Calculated properties

tetragonal zinc tetracyanonickelate (ZnNi(CN)<sub>4</sub>) (space group P4/nmm) by hybrid DFT (HSE06) -> calculated least direct gap 4.36 eV